LaIr2Al3 in P6/mmm, neutral interstitial Al, simulation box of 36 atoms / PBEsol / DOS near E_F (about ±0.4 eV): 0.535 states/eV per atom
yuanjiangite (AuSn), Y-for-Sn substitution, with 12.5% yttrium / mBEEF / DOS near E_F (about ±0.4 eV): 0.372 states/eV per atom